DFT results

Ca2W3O8 in Cm, electrons | HSE06 + SOC | Seebeck coefficient S at T = 300 K and doping concentration 1e+18 cm⁻³ -751 uV/K | Seebeck coefficient S at T = 300 K and doping concentration 1e+19 cm⁻³ -552 uV/K | Seebeck coefficient S at T = 300 K and doping concentration 1e+20 cm⁻³ -354 uV/K | Seebeck coefficient S at T = 300 K and doping concentration 1e+21 cm⁻³ -159 uV/K
RbBS2 in R-3c, electrons | r2SCAN + SOC | Seebeck coefficient S at T = 300 K and doping concentration 1e+18 cm⁻³ -707 uV/K | Seebeck coefficient S at T = 300 K and doping concentration 1e+19 cm⁻³ -509 uV/K | Seebeck coefficient S at T = 300 K and doping concentration 1e+20 cm⁻³ -310 uV/K | Seebeck coefficient S at T = 300 K and doping concentration 1e+21 cm⁻³ -111 uV/K